Crystal	System	Theory	C 2p share of the orbital emptied by vertical ionization [%]	Root-mean-square radius of the orbital emptied by vertical ionization [Å]
gaseous Mg(EtCp)(OH)	name: (ethylcyclopentadienyl)(hydroxo)magnesium	ωB97M-V//ωB97X-D3(BJ)	94	1.9